DFT results

| formula | space group | case | method | remark | result | expt. |
|---|---|---|---|---|---|---|
| AlZnY2 | #225 | (110)-oriented surface, 5.0 Å film | HISS | - | calculated band gap 0.0 eV | - |
| anatase (TiO2) | - | - | ωB97X | - | calculated widest gap near the Fermi level 8.520 eV; calculated gap between filled and empty levels 8.520 eV | band gap 3.2 eV (anatase, bulk) |
| Ga6N4PAs | #156 | point defect Sn_Ga (site 5 of 6), 1 in 18 | WC | doubtful: it includes the strain energy of another functional's geometry | substitution energy 1.5 eV | - |
| Lu4Y4C3N | #12 | - | PET-MAD-S 1.6 (machine-learned potential) | - | formation energy -0.7 eV/atom | - |
| Bi2Ti | #140 | - | MACE-MPA-0 (machine-learned potential) | - | elastic constant C44 24.70 GPa; Poisson's ratio (Hill average) 0.278; longitudinal speed of sound in a polycrystal 3.244 km/s; transverse speed of sound in a polycrystal 1.798 km/s; elastic Debye temperature 205.3 K | - |
| 3R delafossite CuYO2 | - | point defect Hg_Cu, 1 in 7 | DFT-LDA | doubtful: the moment doesn't fit the electron count, so bands are partly filled on this k-mesh | net spin moment of the cell 0.806 μB; largest spin moment on one atom 0.217 μB | - |
| PdV2 | #129 | (100)-oriented surface, 5.9 Å film | r2SCAN+D3(BJ) | doubtful: it includes the strain energy of another functional's geometry | surface energy 2.7 J/m2 | - |
| ZnTi3N | #63 | point defect P_N, 1 in 6 | hybrid DFT (HSE06) | - | substitution energy 2.4 eV | - |
| PbSnZnRh4Fe | #119 | - | DFT (PBEsol) | - | calculated band gap 0.0 eV | - |
| Al3GaLa | #107 | (100)-oriented surface, 4.3 Å film | DFT (r2SCAN) | - | surface energy 1.0 J/m2 | - |
| InGaAlSb3 | P3m1 | - | hybrid DFT (HSE06) | - | calculated widest gap near the Fermi level 0.480 eV; calculated gap between filled and empty levels 0.480 eV | - |
| AuInSn | Cm | Pb substituting for In (site 2 of 4), 1 in 12 | hybrid DFT (HSE06) | - | density of states within about 0.4 eV of the Fermi level 0.324 states/eV per atom | - |
| CrP2 | #12 | (100)-oriented surface, 10.6 Å film | PET-MAD-S 1.6 (machine-learned potential) | - | surface energy 1.5 J/m2 | - |
| Rh4Ni | I4/m | neutral Rh vacancy, 30-atom cell | r2SCAN+rVV10 | - | density of states within about 0.4 eV of the Fermi level 1.491 states/eV per atom | - |
| MgCaGe | #62 | (001)-oriented surface, 12.4 Å film | DFT-LDA | doubtful: it includes the strain energy of another functional's geometry | surface energy 1.0 J/m2 | - |
| Cd5Mg2STe6 | #8 | neutral point defect H_i, 28-atom cell | DFT-LDA | - | calculated widest gap near the Fermi level 0.650 eV; calculated gap between filled and empty levels 0.000 eV | - |